First-principles data

r2SCAN run on triclinic dysprosium tantalate [P-1] finished: ΔE_f = -3.56 eV per atom